Sn6S3SeTe2 [C2/m]
functional: PET-MAD-S 1.6 (machine-learned potential)
B0: 37 GPa